First-principles data

monoclinic YNiF5 (space group No. 15); r2SCAN+U; electron effective mass along the b axis 5.0 mₑ